{"compound": "amorphous In-Zn-O with In:Zn = 5:1", "system": "In atom (bonded to 6 O; 3.60 Å from the defect) at interstitial H (charge -1; as H on metal; nearest metals In at 1.8 Å, In at 1.9 Å, In at 2.1 Å, Zn at 3.1 Å and In at 3.4 Å)", "method": "r2SCAN", "remark": "not checked against measurements; a learned potential made the glass; the structure isn't a minimum in HSE06; usually not the lowest form at this charge; without the cell's charged background, about 0.2 eV higher per unit of positive charge; with the core hole its sign may differ", "initial-state In 1s binding-energy shift (relative to its element's mean in the defect-free film) [eV]": -0.60, "initial-state In 1s binding-energy shift (relative to the same atom without the defect) [eV]": -0.10}